Calculated properties

| formula | space group | functional | remark | highest-frequency Γ mode without LO–TO splitting [cm⁻¹] |
|---|---|---|---|---|
| monoclinic Ba2Cu2ThSe5 | #12 | r²SCAN+rVV10 | without LO-TO splitting | 216 |